Compound; Space group; Theory; Remark; Formation energy [eV per atom]
cubic CuGa₂Pd; No. 225; vdW-DF2; -; -0.10
tetragonal Hg₃LiPd₂Y₆; No. 107; MACE-MPA-0 (machine-learned potential); -; -0.55
tetragonal CaGe₂Ni₂; No. 139; optB88-vdW; doubtful: it includes the strain energy of another functional's geometry; -0.54
tetragonal GeS₄Tl₂Zn; No. 121; SCAN+rVV10; -; -0.59
tetragonal ordered Ti₂.₅Hf₀.₅Sb; No. 115; PET-OMat-S (machine-learned potential); -; -0.34
trigonal Au₂HfSc₂; No. 164; r2SCAN; -; -0.48
trigonal ordered BeHg₀.₅Zn₀.₅Te₂; No. 156; HSE06; -; -0.39
tetragonal AlBa₃FO₄; No. 140; r2SCAN; -; -3.27